Crystal  Symmetry  Functional  Remark  Theoretical band gap [eV]
orthorhombic DyAlWO6  Pna2_1  HSE06 hybrid DFT  4f levels left out  4.81